Computed values

## Mg8SiGe3 (space group Pm-3m, no. 221), P substitutional on Ge (P_Ge), 1 in 6
r2SCAN results
substitution energy: -0.35 eV

## BaAg2Sb2 (space group Cmme, no. 67), Sr substitutional on Ba (Sr_Ba), 1 in 6
HSE06 results
substitution energy: 0.42 eV

## copper germanium sulfide (Cu2GeS3) (space group Imm2, no. 44), Mg substitutional on Cu (Mg_Cu), 1 in 10
r2SCAN results
substitution energy: -1.62 eV

## SrCuO2 (space group Cmcm, no. 63), Ag substitutional on Sr (Ag_Sr), 1 in 8
BEEF-vdW results
remark: doubtful: it includes the strain energy of another functional's geometry
substitution energy: 5.56 eV

## Ag2Ga2Se3Te (space group C2, no. 5), Sb substitutional on Se (Sb_Se) (site 1 of 2), 1 in 12
PET-OMat-S (machine-learned potential) results
substitution energy: 1.41 eV

## TaRuPd2 (space group P4/mmm, no. 123), Fe substitutional on Ru (Fe_Ru), 1 in 8
MACE-MPA-0 (machine-learned potential) results
substitution energy: 0.44 eV

## GaGeO3 (space group P-31m, no. 162), Al substitutional on Ga (Al_Ga), 1 in 6
PET-MAD-S 1.6 (machine-learned potential) results
substitution energy: -3.16 eV

## La4Te7 (space group Cmm2, no. 35), Se substitutional on Te (Se_Te) (5-fold site), 1 in 21
PET-MAD-S 1.6 (machine-learned potential) results
substitution energy: -0.53 eV

## La2Pd4AgSi3 (space group P-4m2, no. 115), Cu substitutional on Pd (Cu_Pd) (site 2 of 3), 1 in 16
r2SCAN+SOC results
remark: doubtful: it includes the strain energy of another functional's geometry
substitution energy: 0.98 eV

## Ge5Si7 (space group Pm, no. 6), As substitutional on Ge (As_Ge) (site 1 of 5), 1 in 10
PBEsol results
substitution energy: 0.51 eV

## layered hexagonal MgMoN2, Sb substitutional on Mg (Sb_Mg), 1 in 8
LDA results
remark: doubtful: it includes the strain energy of another functional's geometry
substitution energy: 7.40 eV

## LaCuO3 (space group R-3c, no. 167), Mo substitutional on Cu (Mo_Cu), 1 in 8
r2SCAN+SOC results
remark: doubtful
substitution energy: -5.97 eV

## CaLa2Cu3 (space group P4/mmm, no. 123), Ce substitutional on La (Ce_La), 1 in 8
MACE-MPA-0 (machine-learned potential) results
substitution energy: 0.27 eV

## Mo2SSe2Te (space group Cm, no. 8), Sb substitutional on Te (Sb_Te) (site 2 of 2), 1 in 4
MACE-MPA-0+D3(BJ) (machine-learned potential) results
substitution energy: 0.72 eV

## Rb2NaMgF6 (space group Fm-3m, no. 225), Li substitutional on Mg (Li_Mg), 1 in 4
r2SCAN results
substitution energy: 6.35 eV

## Ag7Al (space group Pmmm), Pb substituting for Ag (site 3 of 4), 1 in 28
PBEsol results
remark: doubtful
substitution energy: 0.62 eV

## MoP2 (space group Cmc21), Ru substituting for Mo, 1 in 12
TM results
remark: doubtful: it includes the strain energy of another functional's geometry
substitution energy: 0.82 eV

## NbCrN (space group P4/nmm), W substituting for Nb, 1 in 8
r2SCAN results
substitution energy: 1.98 eV

## Ga4Al4AsSb7 (space group Cm), Mg substituting for Al (site 4 of 4), 1 in 12
HSE06 results
remark: doubtful: it includes the strain energy of another functional's geometry
substitution energy: 0.60 eV

## Pt2Te (space group P63/mmc, no. 194), I substitutional on Te (I_Te), 1 in 8
MACE-MPA-0 (machine-learned potential) results
substitution energy: 1.10 eV

## In4SnSe8 (space group R3m, no. 160), Br substitutional on Se (Br_Se) (next to 3 In), 1 in 16
BEEF-vdW results
remark: doubtful: it includes the strain energy of another functional's geometry
substitution energy: -0.94 eV

## PdCoO2 delafossite, Fe substitutional on Pd (Fe_Pd), 1 in 7
r2SCAN results
remark: doubtful: the run may have ended in a false, metastable or unconverged electronic or spin state
substitution energy: -0.38 eV

## delafossite CuAlO2 (space group R-3m), Ni substituting for Al, 1 in 7
PBEsol results
substitution energy: 5.61 eV

## Ti3Zn3N (space group Fd-3m), Co substituting for Zn (6-fold site), 1 in 12
r2SCAN results
substitution energy: 0.47 eV